CuAuSb [No. 129]
functional: r2SCAN
average net Bader charge per Cu atom: 0.23 e
average net Bader charge per Au atom: -0.56 e
average net Bader charge per Sb atom: 0.33 e